DFT results

Formula & Symmetry & Theory & Formation energy [eV per atom] \\
\hline
TaAg$_{6}$Al$_{2}$ & No. 129 & r2SCAN meta-GGA & -0.06 \\
Ca$_{5}$In$_{2}$Te$_{6}$ & No. 166 & r2SCAN meta-GGA & -1.53 \\